Calculated properties

manganese iron arsenide Mn5FeAs4 in C2/m / r2SCAN meta-GGA / formation energy -0.37 eV per atom